Calculations on the O atom (of those within 4 Å) whose 1s level changes most at an O vacancy (charge +2) in amorphous InGaZnO4 (a-InGaZnO4) with HSE06 ΔSCF on r2SCAN geometries (remark: not checked against measurements; a learned potential made the glass; without the cell's charged background, about 0.2 eV higher per unit of positive charge; some sites include a lasting rearrangement of the glass) yield a mean shift in O 1s core-electron binding energy (ΔCEBE) across 64 sites, measured from the oxygen average in the defect-free film of 0.40 eV, an O 1s binding energy minus its mean over O atoms in the defect-free film, lowest of 64 sites of -0.64 eV, a highest of 64 site-resolved oxygen 1s binding-energy shifts, with the oxygen mean in the defect-free film taken as zero of 1.31 eV, a ΔE_B(O 1s) averaged over the 3 sites with a first coordination shell of 2 Ga and 2 Zn, measured from the mean O value in the film without defects of 0.43 eV, a ΔE_B(O 1s) averaged over the 4 sites with a first coordination shell of 2 In and 1 Ga, measured from the mean O value in the film without defects of 0.25 eV and a ΔE_B(O 1s) relative to the O average in the defect-free film (mean of the 9 sites coordinated to 2 In, 1 Ga and 1 Zn) of 0.47 eV.
Calculations on the elementary step MoO2I2* → MoO2I* + I* on C-covered Mo(110) with 8.9 preadsorbed C atoms per nm² (supercell area of 1.12 nm²) with rev-vdW-DF2 (remark: this method puts whole depositions too far uphill; the surface itself rearranges; the layer rearranges into a higher form than its reference, and a lower one may exist; it may split as it lands; the layer has a lower arrangement that the search missed; may include a further rebuilding of the surface; the products may have a lower form, or attract) yield a reaction energy relative to isolated adsorbed species, without coadsorbate interactions of 0.06 eV.